Compound, Space group, System, Theory, Remark, Result
tetragonal Pd₅Ti₃, No. 123, -1.5% biaxial strain parallel to (001), HSE06, -, theoretical bandgap energy 0.00 eV
tetragonal GaMg₂KO₄, No. 121, -, HSE06, -, ΔEf -2.17 eV atom⁻¹
trigonal Zr₂HfSSe₅, No. 156, -, PBEsol, doubtful: it includes the strain energy of another functional's geometry, ΔEf -1.39 eV atom⁻¹
monoclinic Ge₆SeS₅, No. 8, -, HSE06, doubtful: it includes the strain energy of another functional's geometry, mixing energy relative to GeSe and GeS in the R3̄m structure 0.612 meV per atom